{"compound": "interstitial H in amorphous In-Hf oxide (In:Hf = 5:1)", "method": "HSE06 (relaxed in HSE06)", "remark": "a learned potential made the glass; not checked against measurements; some of its traps are shallow in r2SCAN, and may ionise in a larger cell", "standard deviation σ across sites of the energy of H bound as O–H beside two trapped electrons with respect to hydridic H, both at charge -1 [eV]": 0.40}